DFT results

Experimentally, Sn (body-centred tetragonal, I41/amd) has a density of 7.28 g/cm³. Within rev-vdW-DF2, tin in Fmmm is found to have a crystallographic density D<sub>x</sub> of 7.167 g/cc, a nearest-neighbor distance averaged over all atoms of 3.248 angstrom, a cell parameter a of 4.304 angstrom, a lattice parameter b of 4.866 angstrom, a c-axis lattice parameter of 5.253 angstrom and a shortest Sn nearest-neighbor distance of 3.248 angstrom.
ordered NiGa<sub>0.5</sub>Al<sub>1.5</sub> in Pmmm (3 GPa) was studied in PBE, where its crystallographic density D<sub>x</sub> equals 4.961 g/cc, its nearest-neighbor distance averaged over all atoms equals 2.443 angstrom and its mean distance between the nickel site and the 8 closest atoms equals 2.445 angstrom.